Computed values

Calculations on the gas-phase reaction Si(CH3)3(OCH3) + SiCl(OSiH3)3 → SiCl(CH3)3 + Si(OCH3)(OSiH3)3 (second reactant: a molecular model of a chloride; surface modeled: silica) with ωB97M-V//ωB97X-D3(BJ) yield a Eckart tunneling factor at the highest transition state (100 °C) of 1, a Eckart tunneling factor at the highest transition state (200 °C) of 1, a Eckart tunneling factor at the highest transition state (300 °C) of 1 and a Eckart tunneling factor at the highest transition state (400 °C) of 1.

Calculations on the gas-phase oxidative addition MoBr4 + CH3CH2I → Mo(C2H5)Br4I with ωB97M-V//ωB97X-D3(BJ) (ωB97X-V for some structures) (remark: spin-contaminated) yield a Eckart tunneling factor at the highest transition state (100 °C, singlet path) of 1.1, a Eckart tunneling factor at the highest transition state (200 °C, singlet path) of 1, a Eckart tunneling factor at the highest transition state (300 °C, singlet path) of 1 and a Eckart tunneling factor at the highest transition state (400 °C, singlet path) of 1.

Calculations on the oxidative addition reaction CuCl + HBr → CuHBrCl in the gas phase with ωB97M-V//ωB97X-D3(BJ) yield a Eckart tunneling factor at the highest transition state (100 °C, triplet path) of 1.1, a Eckart tunneling factor at the highest transition state (200 °C, triplet path) of 1.1, a Eckart tunneling factor at the highest transition state (300 °C, triplet path) of 1 and a Eckart tunneling factor at the highest transition state (400 °C, triplet path) of 1.

Calculations on the gas-phase reaction SiI3OCH3 + HI → SiI4 + CH3OH with ωB97M-V//ωB97X-D3(BJ) yield a Eckart tunneling factor at the highest transition state (100 °C) of 1, a Eckart tunneling factor at the highest transition state (200 °C) of 1, a Eckart tunneling factor at the highest transition state (300 °C) of 1 and a Eckart tunneling factor at the highest transition state (400 °C) of 1.

Calculations on the gas-phase protolysis RuCp2 + CH3C(O)OH → Ru(CH3C(O)O)Cp + CpH with ωB97M-V//ωB97X-D3(BJ) yield a Eckart tunneling factor at the highest transition state (100 °C) of 1.1, a Eckart tunneling factor at the highest transition state (200 °C) of 1.1, a Eckart tunneling factor at the highest transition state (300 °C) of 1 and a Eckart tunneling factor at the highest transition state (400 °C) of 1.

Calculations on the gas-phase protolysis InCl3 + CH3SH → In(CH3S)Cl2 + HCl with ωB97M-V//ωB97X-D3(BJ) yield a Eckart tunneling factor at the highest transition state (100 °C) of 1, a Eckart tunneling factor at the highest transition state (200 °C) of 1, a Eckart tunneling factor at the highest transition state (300 °C) of 1 and a Eckart tunneling factor at the highest transition state (400 °C) of 1.

With ωB97M-V//ωB97X-D3(BJ), we obtain for the gas-phase abstraction Cu(P(CH3)3)(acac) + O → Cu(P(CH2)(CH3)2)(acac) + OH (acac: acetylacetonate) a Eckart tunneling factor at the highest transition state (100 °C) of 1, a Eckart tunneling factor at the highest transition state (200 °C) of 1, a Eckart tunneling factor at the highest transition state (300 °C) of 1 and a Eckart tunneling factor at the highest transition state (400 °C) of 1.

Calculations on the oxidative addition reaction Pt(CH2CHCH2)2 + HBr → PtH(CH2CHCH2)2Br in the gas phase with ωB97M-V//ωB97X-D3(BJ) yield a Eckart tunneling factor at the highest transition state (100 °C) of 1.2, a Eckart tunneling factor at the highest transition state (200 °C) of 1.1, a Eckart tunneling factor at the highest transition state (300 °C) of 1.1 and a Eckart tunneling factor at the highest transition state (400 °C) of 1.1.